Calculated properties

Task: estimate the harmonic transition-state theory on optB88-vdW//rev-vdW-DF2 result for the reaction Ru(cymene)(tmm)* → Ru(CH2C(CH)CH2)(cymene)* + H* on Ru(0001) precovered with 10.1 H per nm² (1.59 nm² cell, cymene: p-cymene, tmm: trimethylenemethane) (remark: the same calculation in rev-vdW-DF2 missed its lab check on clean surfaces' barriers; the search may have missed a lower arrangement of the layer; may be too fast, as any rise to the separated fragments isn't counted).
Answer: log10(kf/s⁻¹) at 200 °C 12.0, log10(kf/s⁻¹) at 300 °C 12.2 and log10(kf/s⁻¹) at 400 °C 12.3

Task: estimate the harmonic transition-state theory on RPBE//rev-vdW-DF2 result for the surface reaction N₂H₄(ads) + Br(ads) → NH₂NH(ads) + HBr(ads) on Mo(110) (remark: only an estimate, as no saddle converged).
Answer: base-10 logarithm of the per-site forward rate constant in s⁻¹ at 200 °C and unit coverages -4.4, base-10 logarithm of the per-site forward rate constant in s⁻¹ at 300 °C and unit coverages -1.3, base-10 logarithm of the per-site forward rate constant in s⁻¹ at 400 °C and unit coverages 0.9 and base-10 logarithm of the per-site reverse rate constant in s⁻¹ at 300 °C and unit coverages 9.1